DFT results

gas-phase ligand exchange between CrO2Cl2 and SiH2I2 to form CrO2ClI and SiH2ClI / ωB97X-D3(BJ) / ΔS_rxn at 298 K and 1 bar 13.2 J/(mol K) / ΣZPE(products) − ΣZPE(reactants) 0.3 kJ mol⁻¹
the gas-phase addition Ta((CH3)3CN)(N(CH3)2)3 + HCl → Ta((CH3)3CNH)(N(CH3)2)3Cl / ωB97X-D3(BJ) / ΔS_rxn at 298 K and 1 bar -152.3 J/(mol K) / ΣZPE(products) − ΣZPE(reactants) 20.3 kJ mol⁻¹
gas-phase formation of In(CH3)Cl2 and CH4 from In(CH3)2Cl and HCl by protonolysis / ωB97X-D3(BJ) / ΔS_rxn at 298 K and 1 bar -10.3 J/(mol K) / ΣZPE(products) − ΣZPE(reactants) 9.5 kJ mol⁻¹
gas-phase ligand exchange between SiH(CH3)2(N(CH3)2) and Al(CH3)3 to give Si(CH3)3(N(CH3)2) and AlH(CH3)2 / ωB97X-D3(BJ) / ΔS_rxn at 298 K and 1 bar -6.4 J/(mol K) / ΣZPE(products) − ΣZPE(reactants) -0.9 kJ mol⁻¹
the gas-phase ligand exchange GeH2Cl2 + SiH4 → GeH3Cl + SiH3Cl / ωB97X-D3(BJ) / ΔS_rxn at 298 K and 1 bar 9.5 J/(mol K) / ΣZPE(products) − ΣZPE(reactants) 2.4 kJ mol⁻¹
gas-phase ligand exchange Ta((CH3)3CN)(N(CH3)2)3 + BCl3 → Ta((CH3)3CN)(N(CH3)2)2Cl + BCl2N(CH3)2 / ωB97X-D3(BJ) / ΔS_rxn at 298 K and 1 bar 12.3 J/(mol K) / ΣZPE(products) − ΣZPE(reactants) 7.5 kJ mol⁻¹
gas-phase ligand exchange between InCl3 and GeH4 to form InHCl2 and GeH3Cl / ωB97X-D3(BJ) / ΔS_rxn at 298 K and 1 bar 22.5 J/(mol K) / ΣZPE(products) − ΣZPE(reactants) -0.3 kJ mol⁻¹
the gas-phase abstraction Ir(acac)(cod) + CH3 → Ir(cyclo[CH2CH2CHCHCH2CHCHCH])(acac) + CH4, acac: acetylacetonate, cod: 1,5-cyclooctadiene / ωB97X-D3(BJ) / ΔS_rxn at 298 K and 1 bar 6.6 J/(mol K) / ΣZPE(products) − ΣZPE(reactants) 2.3 kJ mol⁻¹
gas-phase exchange SiH2(CH3)(N(CH3)2) + AlH3 = SiH3N(CH3)2 + AlH2(CH3) / ωB97X-D3(BJ) / ΔS_rxn at 298 K and 1 bar 29.6 J/(mol K) / ΣZPE(products) − ΣZPE(reactants) 1.4 kJ mol⁻¹
the gas-phase insertion BBr3 + GeH2 → BBr2GeH2Br / ωB97X-D3(BJ) / ΔS_rxn at 298 K and 1 bar -144.3 J/(mol K) / ΣZPE(products) − ΣZPE(reactants) 14.5 kJ mol⁻¹
the gas-phase protolysis RhCp(CO)2 + HBr → RhBr(CO)2 + CpH / ωB97X-D3(BJ) / ΔS_rxn at 298 K and 1 bar 33.4 J/(mol K) / ΣZPE(products) − ΣZPE(reactants) 8.1 kJ mol⁻¹
gas-phase protolysis NbCp(CO)4 + HCl → NbCl(CO)4 + CpH / ωB97X-D3(BJ) / ΔS_rxn at 298 K and 1 bar 28.7 J/(mol K) / ΣZPE(products) − ΣZPE(reactants) 6.7 kJ mol⁻¹
gas-phase ligand exchange Ir(hfac)(CO)2 + BH3 → IrH(CO)2 + BH2OC(CF3)(CHC(CF3)(O)), hfac: hexafluoroacetylacetonate / ωB97X-D3(BJ) / ΔS_rxn at 298 K and 1 bar 46.7 J/(mol K) / ΣZPE(products) − ΣZPE(reactants) 9.4 kJ mol⁻¹
gas-phase protolysis MoH2(EtCp)2 + HCl → MoH(EtCp)2Cl + H2 / ωB97X-D3(BJ) / ΔS_rxn at 298 K and 1 bar -29.5 J/(mol K) / ΣZPE(products) − ΣZPE(reactants) -5.8 kJ mol⁻¹
gas-phase ligand exchange between Rh(CH2CHCH2)(CO)2 and In(CH3)3 to form Rh(CH3)(CO)2 and In(CH2CHCH2)(CH3)2 / ωB97X-D3(BJ) / ΔS_rxn at 298 K and 1 bar 27.6 J/(mol K) / ΣZPE(products) − ΣZPE(reactants) -3.5 kJ mol⁻¹
gas-phase oxidative addition CoCp(CO) + GeH4 → CoH(GeH3)Cp(CO) / ωB97X-D3(BJ) / ΔS_rxn at 298 K and 1 bar -161.4 J/(mol K) / ΣZPE(products) − ΣZPE(reactants) 11.6 kJ mol⁻¹